We ran r2SCAN on Zn at the Rh/TaN coincidence phase boundary, (111) plane of Rh against the N-terminated (0001) plane of WC-type TaN (solute in place of Rh, 0.8 Å away from the interface plane, areal density one solute per 1.00 nm², 16:13 cell matching, rotation angle 13.9°, TaN in-plane strains of 1.5% and 1.5%) (remark: not checked against measurements; an idealized interface, with no sites tried inside the TaN) and found that its ΔE$_{seg}$ (bulk Rh substitutional reference, negative = exothermic segregation) is -0.26 eV.